Simulation summary

| Compound | Space group | System | Functional | Remark | Result |
|---|---|---|---|---|---|
| In₄Ag₅Au₃ | P3m1, no. 156 | neutral vacant Ag site (Va_Ag) (next to 9 Ag and 3 In), 48-atom cell | r²SCAN+D3(BJ)-ATM | - | mean density of states in a window of roughly ±0.4 eV centred on EF 0.282 states/eV per atom |
| Al₈Ga₄PtPdLa₂ | I4/mmm, no. 139 | - | r2SCAN meta-GGA | - | mean density of states in a window of roughly ±0.4 eV centred on EF 0.207 states/eV per atom; excess enthalpy over a mechanical mixture of P4/mmm LaPdGa₂Al₄ and P4/mmm LaPtGa₂Al₄ 1.629 meV atom⁻¹ |
| InPd₂Ca₂ | C2/c, no. 15 | - | GGA-PBEsol | - | mean density of states in a window of roughly ±0.4 eV centred on EF 0.429 states/eV per atom; GH 26.62 GPa; aggregate Young's modulus Y (VRH) 70.25 GPa; isotropic Poisson ratio (VRH) 0.320; longitudinal sound speed in the polycrystalline material 4.068 km/s; aggregate shear-wave velocity VS 2.095 km/s |
| Zn₅YMg₇ | Cm, no. 8 | neutral vacant Mg site (Va_Mg) (next to 6 Mg, 2 Y and 4 Zn), 26-atom cell | r2SCAN meta-GGA | - | mean density of states in a window of roughly ±0.4 eV centred on EF 0.369 states/eV per atom |
| spinel VMg₂O₄ | - | Ag dopant on a vanadium site (Ag_V), 1 in 4 | HSE06 hybrid DFT | - | mean density of states in a window of roughly ±0.4 eV centred on EF 0.014 states/eV per atom; largest atomic spin magnetic moment 0.822 μ_B |
| MgRh2Bi4 | R-3m | Ag substituting for Mg, 1 in 4 | GGA-PBEsol | - | mean density of states in a window of roughly ±0.4 eV centred on EF 0.557 states/eV per atom |
| rock-salt ScN | Fm-3m, no. 225 | Ge dopant on a Sc site (Ge_Sc), 1 in 27 | GGA-PBEsol | - | mean density of states in a window of roughly ±0.4 eV centred on EF 0.069 states/eV per atom |
| BiCu₄Mg | F-43m, no. 216 | - | HSE06 hybrid DFT | doubtful | mean density of states in a window of roughly ±0.4 eV centred on EF 0.300 states/eV per atom |
| PdPtFe₂Si₂ | P4mm, no. 99 | - | AM05 | - | mean density of states in a window of roughly ±0.4 eV centred on EF 0.686 states/eV per atom; spin polarisation near the Fermi level -67.97 %; largest atomic spin magnetic moment 1.863 μ_B |
| Ti6C2NO3 | C2/m | neutral Ti vacancy (site 2 of 2), 36-atom cell | DFT-LDA | - | mean density of states in a window of roughly ±0.4 eV centred on EF 0.393 states/eV per atom |
| Co2Al2Ge | P-3m1 | neutral Co interstitial, 30-atom cell | r²SCAN+rVV10 | - | mean density of states in a window of roughly ±0.4 eV centred on EF 0.482 states/eV per atom |
| Pd₂Nb | Immm, no. 71 | Mn dopant on a Pd site (Mn_Pd), 25% Mn | r2SCAN meta-GGA | - | mean density of states in a window of roughly ±0.4 eV centred on EF 0.644 states/eV per atom; spin polarisation near the Fermi level -12.11 %; total spin magnetic moment of the cell 3.519 μ_B; largest atomic spin magnetic moment 3.907 μ_B |